Computed values

crystal; space group; functional; calculated band gap [eV]
AlLiMn2Ti2; C2/m; r²SCAN; 0.00